Simulation summary

When Sn₅InNi₆ (R32) is calculated with PBEsol, the formation enthalpy is -0.27 eV per atom.
When Mg2NbPd3 (P4/mmm) is calculated with PBEsol, the density of electronic states g(E) within roughly 0.4 eV on either side of the Fermi level is 0.445 states/eV per atom.
When PdCoSc₂ (P4/mmm) is calculated with r2SCAN, the formation enthalpy is -0.67 eV per atom.
We ran LDA on Bi₂OSe₂ (Cmc2₁) (remark: doubtful: it includes the strain energy of another functional's geometry) and found that its formation enthalpy is -0.68 eV per atom.
We ran GFN1-xTB (tight binding) on zinc-blende Si₀.₅Ge₀.₅ (uniaxial [110] strain of +2.25%) and found that its lowest Γ-point phonon frequency excluding acoustic modes (imaginary reported as negative) is 319.1 cm⁻¹.
When Al5P2AsBi2 (C2) is calculated with LDA, the formation enthalpy is -0.31 eV per atom.
We ran r2SCAN on Sc₂MgCSb (P4/mmm) and found that its lowest Γ-point phonon frequency excluding acoustic modes (imaginary reported as negative) is 130.0 cm⁻¹, its phonon-induced electrical resistivity parallel to the basal plane at 300 K is 36.63 μΩ·cm, its phonon resistivity ρph parallel to c at T = 300 K is 37.26 μΩ·cm, its λep is 0.332 and its mean free path of electrons at 300 K is 5.799 nm.
We ran PBEsol on ordered CdS₀.₈Se₀.₂ (R3m) (4 GPa) and found that its mean atomic volume is 23.9 Å³/atom.
When KRb₂CsS₂ (P-4m2) (uniaxial [100] strain of +3.6%) is calculated with PBEsol+D3(BJ), the mean atomic volume is 36.1 Å³/atom.
When ZnNiV₃Ti (I4/mmm) is calculated with BEEF-vdW, the computed band gap is 0.00 eV.
When Bi₂Ba₂O₂Te₃ (C2/m) is calculated with PBEsol, the mean atomic volume is 29.3 Å³/atom.
When La₂Sr₂O₂S₃ (C2/m) is calculated with PBEsol, the εs is 12.9.
We ran LDA on Pb2ZnSe2Te (P-3m1) (on the lattice of Pb2CdSe2Te) (remark: without LO-TO splitting) and found that its highest optical phonon frequency at Γ is 140 cm⁻¹.
When GdHBr₂ (P6₃/mmc) is calculated with HSE06+D3(BJ), the mean atomic volume is 21.6 Å³/atom.
We ran PBEsol on ordered Zr₀.₂₅Ti₀.₇₅B (Pmm2) and found that its bulk modulus B0 is 201 GPa.
When GeSi₂ (P-3m1) is calculated with GFN1-xTB (tight binding), the computed smallest valence-to-conduction band gap at the same k-point is 0.798 eV.